HSE06 on r2SCAN geometries run on amorphous InGaZnO4 (cooled at 3 K/ps), O atom (of a hydroxyl; neighbours Zn at 2.13 Å (which has 5 O), In at 2.21 Å (5 O), In at 2.49 Å (6 O); H at 0.970 Å; 0.97 Å from the defect) at interstitial H (charge +1; as a hydroxyl; nearest metals Zn at 2.4 Å, Zn at 2.5 Å, In at 2.6 Å, In at 2.8 Å and Ga at 3.3 Å) (remark: such values missed their lab check; a learned potential made the glass) finished: quadrupole coupling C_Q of ¹⁷O = -5.86 MHz, field-gradient asymmetry η = 0.23
r2SCAN run on amorphous indium gallium zinc oxide with an atomic ratio of In:Ga:Zn = 1:1:4, O atom (bonded to 1 In, 1 Ga and 1 Zn at 1.86 to 2.14 Å), sample 4, generated by quenching, no defect introduced (remark: such values missed their lab check; a learned potential made the glass) finished: quadrupole coupling C_Q of ¹⁷O = 4.78 MHz, field-gradient asymmetry η = 0.38